Calculated properties

Compound & Space group & Theory & Formation energy [eV/atom] \\
\hline
triclinic As3 Tc2 & P-1 & r²SCAN & -0.32 \\
rhombohedral Cu2 Ge2 Te3 & R-3m & r²SCAN & 0.03 \\